With PBEsol, we obtain for the Sr2BeP2 (100) surface in #36 (slab thickness = 3.9 Å) a surface energy σ of 0.72 J m-2.

With PBEsol, we obtain for I at the Te position (site 1 of 3) in Hg2SeTe in #156 (1 in every 9 substituted) a substitution energy of -0.25 eV.

With mBEEF, we obtain for Zn2TaNb3N8 in R-3m a calculated Eg of 0.32 eV.

Calculations on the TiAl8 (001) surface in #139 (slab thickness = 3.9 Å) with GAM (remark: doubtful) yield a DOS near EF (about ±0.2 eV) of 0.601 states/eV per atom.